Q: What does PBEsol give for a Tl substitutional on Hg in Mg$_3$HgZn$_2$Te$_6$ (P3m1) (sublattice concentration 1/4)?
A: The substitutional energy is 0.66 eV.

Q: What does N12 give for a Zr substitutional on Hf (site 2 of 2) in hafnium(IV) nitride (C2/m) (sublattice concentration 1/12) (remark: doubtful: it includes the strain energy of another functional's geometry)?
A: The substitutional energy is 0.30 eV.